Calculated properties

r²SCAN+U gives CrFeMgO4 (P4122) (remark: without LO-TO splitting) a highest phonon wavenumber at q = 0 (without LO–TO splitting) of 671 cm⁻¹.

r²SCAN+U gives ZnCoP2O7 (P21/c) (remark: without LO-TO splitting) a highest phonon wavenumber at q = 0 (without LO–TO splitting) of 1228 cm⁻¹.

r²SCAN+rVV10 gives Cs2MnTiSe4 (Fddd) (remark: without LO-TO splitting) a highest phonon wavenumber at q = 0 (without LO–TO splitting) of 366 cm⁻¹.

r²SCAN+rVV10 predicts that AgH4MoNS4 (I-4) (remark: has imaginary modes; without LO-TO splitting) has a highest phonon wavenumber at q = 0 (without LO–TO splitting) of 3362 cm⁻¹.

r²SCAN+rVV10 predicts that Cr2Ta2O11 (R-3m) (remark: has imaginary modes; without LO-TO splitting) has a highest phonon wavenumber at q = 0 (without LO–TO splitting) of 1091 cm⁻¹.

r2SCAN meta-GGA predicts that I2MnO6 (P21) (remark: without LO-TO splitting) has a highest phonon wavenumber at q = 0 (without LO–TO splitting) of 788 cm⁻¹.

r²SCAN+rVV10 predicts that SrYAuTe2Se (Cmcm) (remark: has imaginary modes; without LO-TO splitting) has a highest phonon wavenumber at q = 0 (without LO–TO splitting) of 173 cm⁻¹.

r²SCAN+rVV10 predicts that Ca3MgSe4 (P4/mmm) (remark: without LO-TO splitting) has a highest phonon wavenumber at q = 0 (without LO–TO splitting) of 240 cm⁻¹.

r2SCAN meta-GGA predicts that CaIn2P2 (P63/mmc) (remark: without LO-TO splitting) has a highest phonon wavenumber at q = 0 (without LO–TO splitting) of 304 cm⁻¹.

r2SCAN meta-GGA predicts that KNa3O5W (C2/m) (remark: without LO-TO splitting) has a highest phonon wavenumber at q = 0 (without LO–TO splitting) of 845 cm⁻¹.

r²SCAN+rVV10 gives Ba2Cu2Se5U (C2/m) (remark: without LO-TO splitting) a highest phonon wavenumber at q = 0 (without LO–TO splitting) of 220 cm⁻¹.

r²SCAN+U+rVV10 gives FeC4O4·2H2O (R-3) (remark: without LO-TO splitting) a highest phonon wavenumber at q = 0 (without LO–TO splitting) of 3398 cm⁻¹.

r2SCAN meta-GGA predicts that BaSrCaMoO6 (F-43m) (remark: has imaginary modes; without LO-TO splitting) has a highest phonon wavenumber at q = 0 (without LO–TO splitting) of 833 cm⁻¹.

r²SCAN+rVV10 gives Al2SrTe4 (P4/nbm) (remark: without LO-TO splitting) a highest phonon wavenumber at q = 0 (without LO–TO splitting) of 370 cm⁻¹.

r²SCAN+U predicts that Bi25FeO40 (P23) (remark: has imaginary modes; without LO-TO splitting) has a highest phonon wavenumber at q = 0 (without LO–TO splitting) of 651 cm⁻¹.

r2SCAN meta-GGA predicts that M-Nb2O5 (I4/mmm) (remark: has imaginary modes; without LO-TO splitting) has a highest phonon wavenumber at q = 0 (without LO–TO splitting) of 1017 cm⁻¹. When Nb2O5 (H, P2/m) is measured, the highest zone-centre phonon is 995 cm⁻¹ (298 K).